First-principles data

Calculations on B$_4$TeSe$_3$S$_4$ (space group P1) with HSE06+D3 (remark: doubtful: the cell and its end members may not have kept one structure) yield an excess enthalpy over a mechanical mixture of P$\bar{1}$ BSeS and P$\bar{1}$ BTeS of 1.650 meV atom⁻¹.